Simulation summary

According to r2SCAN+rVV10, a surface Ru atom (bonded to O and 9 Ru, and to Cl of the adsorbate; 1.1 Å below the adsorbate-free surface's top heavy atom; one of 4 alike) beside reacted Si(nPr)Cl3 (split into C3H7ClSi (on O and Ru) and 2 × Cl (on Ru)) on (2×2)-O_hcp/Ru(0001) at θ_O = 0.25 (adsorbate coverage of 0.99 per nm²) (remark: other products may be lower) has a bonded Ru–O distance of 2.03 angstrom, a shortest Ru–Ru bond of 2.58 angstrom, a length of the longest ruthenium–ruthenium bond of 2.82 angstrom and a Ru(surface)-Cl(adsorbate) bond distance of 2.49 angstrom.